DFT results

Lu2NO [Imma] / DFT (PBEsol) / electronic density of states near the Fermi level (within about 0.4 eV) 0.217 states/eV per atom / total energy with respect to the R-3m-ordered phase 14.50 meV atom⁻¹
In4AlP3Sb2 [Imm2], under an applied pressure of 4 GPa / PET-MAD-S 1.6 (machine-learned potential) / mean atomic volume 26.3 Å³ per atom
Y6In3O2 [I4/mmm] / r2SCAN+D3(BJ)-ATM / electronic density of states near the Fermi level (within about 0.4 eV) 0.469 states/eV per atom
InBAs2 [R3m] / DFT (LDA) / electronic density of states near the Fermi level (within about 0.2 eV) 0.069 states/eV per atom
IrCo3Al4 [P4/mmm] / r2SCAN+rVV10 / mean atomic volume 11.8 Å³ per atom
Nb2VPt [P42/mmc], ferromagnetic / hybrid DFT (HSE06) (remark: doubtful) / mean atomic volume 16.2 Å³ per atom
In4SiO8 [C2/m] / MACE-MPA-0 (machine-learned potential) / bulk modulus B 97 GPa
Ca2OF2 [P-3m1] / SevenNet-l3i5 (machine-learned potential) / lowest Γ-point phonon frequency excluding acoustic modes (imaginary reported as negative) 145.9 1/cm
BaIn4GeSi2 [P4/mmm], on the lattice of BaMg4GeSi2 / SevenNet-0 (machine-learned potential) / VRH shear modulus G 3.45 GPa / Young's modulus (Voigt–Reuss–Hill average) 10.21 GPa / elastic tensor component C11 90.96 GPa / elastic tensor component C12 74.44 GPa / elastic tensor component C13 81.35 GPa / elastic tensor component C33 82.56 GPa
CSe2 [Pnma], at 2 GPa / r2SCAN+D3(BJ) / calculated minimum direct energy gap 1.944 eV
Mg2HfZrN4 [P2/m], (001)-plane biaxial strain: -1% / DFT (r2SCAN) / mean atomic volume 11.2 Å³ per atom
LaOsAl4 [Pmma], (010)-plane biaxial strain: +2.4% / DFT (PBEsol) / calculated band gap 0.00 eV
Ir7Al [Fm-3m] / vdW-DF3-opt2 / mean atomic volume 14.2 Å³ per atom
Ti3Co2NiSi3 [Cm], (001)-plane biaxial strain: -0.75% / optPBE-vdW / electronic density of states near the Fermi level (within about 0.2 eV) 0.552 states/eV per atom
Sr3Al2O6 [I4/mmm], (100)-plane biaxial strain: -1.2% / hybrid DFT (HSE06) / calculated band gap 3.71 eV; vs expt.: unstrained Sr3Al2O6 (Pa-3): band gap 6.3 eV
BaPbIrGe2 [I4mm] / hybrid DFT (HSE06) / ΔHf -0.46 eV/atom
C4H6N2O2Ge [Pmmn] / DD-r2SCANH / calculated band gap 8.93 eV
SrPdTl [P-62m] / PET-OMat-S (machine-learned potential) / bulk modulus B 46 GPa
Kr [Fm-3m] / rVV10 / mean atomic volume 42.3 Å³ per atom
Y4PdAu2Zn [R-3m] / hybrid DFT (HSE06) / mean atomic volume 22.8 Å³ per atom
MoSnS4 [Pmmn] / HSE06+D3(BJ) (remark: doubtful: it includes the strain energy of another functional's geometry) / ΔHf -0.42 eV/atom
CO2 [Pa-3], at 1.5 GPa / HSE06+D3 (remark: doubtful) / hole effective mass mh* harmonically averaged over directions 4.056 m_0
K2Sn4SeS7 [P1] / DFT (PBEsol) / conduction-band effective mass 0.82 m_0
Zr2Ti3Ge4 [P21/c] / MS-PBEl / electronic density of states near the Fermi level (within about 0.4 eV) 0.593 states/eV per atom
NiCu2Sn4 [C2/m] / PET-OMat-S (machine-learned potential) / ΔHf -0.09 eV/atom
Pt7Pd [Fm-3m], +0.75% biaxial strain in the (001) plane / hybrid DFT (HSE06) / electronic density of states near the Fermi level (within about 0.2 eV) 0.981 states/eV per atom
Cs2Rb2KCuP2 [R-3m] / MACE-MPA-0 (machine-learned potential) / VRH shear modulus G 4.69 GPa / Young's modulus (Voigt–Reuss–Hill average) 12.72 GPa / elastic tensor component C11 27.95 GPa / elastic tensor component C12 12.23 GPa / elastic tensor component C13 1.81 GPa / elastic tensor component C33 44.55 GPa
Re3Ru [Imm2], uniaxial strain ε = -3.6% along [001] / DFT (r2SCAN) / mean atomic volume 14.2 Å³ per atom
VW3 [Immm], (010)-plane biaxial strain: -1.6% / AM05 / electronic density of states near the Fermi level (within about 0.2 eV) 0.404 states/eV per atom / mean carrier speed at the Fermi energy 7.086 10⁵ m/s
ordered NiAl0.5In0.5 [Pmma], [010], [100] shear strain component = +1.2% / MACE-MPA-0 (machine-learned potential) / strain energy 0.294 meV atom⁻¹ / shearing stress (τ) 0.491 GPa
V5Pt [C2/m] / OFR2 / mean atomic volume 13.3 Å³ per atom
Zr4O2SbS [P-6m2] / HISS / electronic density of states near the Fermi level (within about 0.2 eV) 0.375 states/eV per atom